Calculated properties

Crystal	Symmetry	Case	Functional	Remark	Lattice thermal conductivity perpendicular to the c axis at room temperature [W/(m K)]	κ_L ∥ c at room temperature [W/(m K)]
4H-SiC	P63mc	Pd on Si's site, 4H polytype, hexagonal (h) Si site, charge -1, 3 unpaired electrons, no free-carrier scattering, 1e20 defects/cm³	PBEsol (partly with r²SCAN force constants) + T-matrix and Boltzmann transport	the same calculation in r2SCAN missed its lab check on dopants that give free carriers; the defect's scattering is probably a little low; leaves out scattering by the defect's spin or reorientation; from a small supercell, whose images affect the defect strongly	159	140